Simulation summary

V2N (divanadium nitride) [I4_1/amd, #141], (110)-oriented surface, slab thickness = 5.6 Å by PET-OMat-S (machine-learned potential) -> specific surface energy 2.68 J m-2